Simulation summary

| Compound | Case | Functional | Remark | Decadic logarithm of the uptake rate ratio r(Ru(0001))/r(SiOCH) at 150 °C |
|---|---|---|---|---|
| bare Ru(0001) versus methylated amorphous SiO2 (a model of SiOCH), with 2.8 Si-CH3 and 1.4 OH per nm² | initial uptake of tricarbonyl(trimethylenemethane)ruthenium after the inhibitor thiophene (100 Pa; a full layer wherever it stays), precursor partial pressure 10 Pa | transition-state theory on optB88-vdW//r2SCAN+rVV10 (no better than guessing on published processes) | r2SCAN+rVV10 missed its lab check on sticking probabilities; first steps on ideal surfaces, not a film's selectivity; one patch of a glass that a learned potential made; the slab may have a lower form; this approach missed its lab check on selectivity; uptake on Ru(0001) may be too high; uptake on SiOCH may be too low | 4.4 |